First-principles data

Crystal & Symmetry & System & Functional & WF [eV] & lab value \\
\hline
rutile WO$_{2}$ & P4$_{2}$/mnm & (100) facet, 7.5 Å thin film & WC & 6.04 & WO2 (P21/c): work function = 4.95 eV \\
HfSiSe & P4/nmm & (100) surface, 5.3 Å film & r²SCAN & 4.76 & - \\